CaH$_{4}$S$_{2}$Br$_{2}$ (C2/m) / AM05 / lowest zone-center optical phonon frequency (negative if imaginary): -220.4 cm^-1
Cd2SnGeP4 (I-4) / GGA-PBEsol / lowest zone-center optical phonon frequency (negative if imaginary): 57.89 cm^-1